DFT results

## Sr2YScAu4Zn4 in C2/m
DFT (r2SCAN) results
energy of formation: -0.67 eV per atom

## Mg3CuAl3Ge2 in P-62m, (10-10) surface, 17.4 Å thick layer
DFT (r2SCAN) results
density of states within about 0.2 eV of the Fermi level: 0.219 states/eV per atom

## Ca3MgPd8 in Cm, neutral C_i, 36-atom host supercell
DFT-PBEsol results
density of states within about 0.4 eV of the Fermi level: 0.516 states/eV per atom

## NiAl5 in P-3m1, (10-10) surface, 9.8 Å thick layer
DFT-PBEsol results
density of states within about 0.2 eV of the Fermi level: 0.463 states/eV per atom

## MnBiS2Br in C2/m, (100) surface, 18.7 Å thick layer
DFT (r2SCAN) results
remark: not the ground state
surface energy: 0.40 J/m²

## CuAlSSe in Ama2
DFT (r2SCAN) results
hole mass (harmonic mean over directions): 0.488 m_e

## Cu3AgSn2S4Se2 in P1
DFT-PBEsol results
energy of mixing from Ag2SnS2Se and Cu2SnS2Se in the Cmc21 structure: 1.846 meV/atom

## Cd3Hg2S4Te in Imm2, (100) surface, 8.5 Å thick layer
DFT-PBEsol results
surface energy: 0.30 J/m²

## Fe3Pt in I4/mmm
MACE-MPA-0 (machine-learned potential) results
remark: doubtful: it relaxed to a cell whose proportions differ from the given one's by over 8%
shear modulus (Hill average): 40.43 GPa
Young's modulus (Hill average): 112.8 GPa
elastic constant C11: 225.1 GPa
elastic constant C12: 131.4 GPa
elastic constant C13: 186.6 GPa
elastic constant C33: 205.3 GPa

## Y3ScSb3Te in Amm2
DFT (r2SCAN) results
energy of formation: -1.41 eV per atom

## Sc5Al3 in I4/mmm, (100) surface, 10.9 Å thick layer
r2SCAN+rVV10 results
density of states within about 0.2 eV of the Fermi level: 1.094 states/eV per atom

## Si4C3Ge in Pmc21, (010) surface, 11.3 Å thick layer
DFT (r2SCAN) results
electron affinity: 4.66 eV

## shandite Ni3Pb2S2, Mg_Ni, 1-in-12 replacement
MACE-MPA-0 (machine-learned potential) results
substitution energy: 0.31 eV

## ZrTiSnS6 in P3m1, neutral H_i, 36-atom host supercell
B3PW91 results
remark: doubtful
net spin moment of the cell: 0.500 μB
largest spin moment on one atom: 0.092 μB

## MgSb2F8, neutral V_F (site 1 of 3) in a sheet, 33-atom host supercell
DFT-PBEsol results
net spin moment of the cell: 1 μB
largest spin moment on one atom: 0.170 μB

## Mg2Pt4AlSi3 in P-4m2
SCAN+rVV10 results
density of states within about 0.4 eV of the Fermi level: 0.383 states/eV per atom

## hafnium(IV) selenide (HfSe2) in C2/m
HSE06+D3(BJ) results
calculated band gap: 0.79 eV
experiment: HfSe2 (phase not stated): band gap 1.13 eV (indirect, bulk)

## ScAgTe2 in P-421m, (001) surface, 13.7 Å thick layer
BEEF-vdW results
calculated smallest direct gap: 0.899 eV

## Cu2ZrS3 in C2/m, (001) surface, 12.8 Å thick layer
hybrid DFT (HSE06) results
electron affinity: 3.83 eV

## Pb7S4Se3 in C2/m, P_Se (site 2 of 2), 1-in-9 replacement
hybrid DFT (HSE06) results
remark: doubtful: the k-mesh, or the interpolation on it, may be too coarse
calculated widest gap near the Fermi level: 0.685 eV

## V5SeS3 in Cm
DFT (r2SCAN) results
density of states within about 0.4 eV of the Fermi level: 0.618 states/eV per atom
energy of mixing from V5Se4 and V5S4 in the I4/m structure: 4.225 meV/atom

## ScHf2Si2 in P4/mbm, (100) surface, 14.0 Å thick layer
hybrid DFT (HSE06) results
density of states within about 0.2 eV of the Fermi level: 0.723 states/eV per atom

## Cu2FeAlO4 in P-3m1, (10-10) surface, 7.3 Å film
DFT (r2SCAN) results
largest spin moment on one atom: 3.978 μB

## Cs3H2F in I4/mmm, (100) surface, 6.5 Å thick layer
DFT (LDA) results
electron affinity: 0.84 eV

## NbV3As4Te4 in C2
DFT (r2SCAN) results
density of states within about 0.4 eV of the Fermi level: 0.509 states/eV per atom
spin polarisation near the Fermi level: 48.41 %
largest spin moment on one atom: 1.685 μB
energy of mixing from NbAsTe and VAsTe in the Immm structure: -5.731 meV/atom

## BaSrCu2S2F2 in P4mm, neutral S vacancy (site 2 of 2), 32-atom cell
RS-DDH results
calculated widest gap near the Fermi level: 2.742 eV
calculated gap between filled and empty levels: 2.742 eV

## CaCu2O3 in Pmmn, Bi_Cu, 1-in-16 replacement
hybrid DFT (HSE06) results
remark: doubtful: it includes the strain energy of another functional's geometry
substitution energy: -0.03 eV

## Sc6BiSb3Te2 in C2
SOGGA results
remark: doubtful: it includes the strain energy of another functional's geometry
energy of formation: -1.00 eV per atom

## Ta2W2MoS10 in Cm, freestanding sheet, layer count 2
HISS results
remark: doubtful
ionization potential: 6.10 eV

## VNbO4 in P2/c, (001) surface, 10.0 Å thick layer
hybrid DFT (HSE06) results
electron affinity: 3.78 eV

## LaBrI2 in P21/m, (001) surface, 22.5 Å film
hybrid DFT (HSE06) results
calculated smallest direct gap: 3.624 eV

## InSbTe4 in C2/m
MACE-MPA-0 (machine-learned potential) results
volume: 31.8 Å³ per atom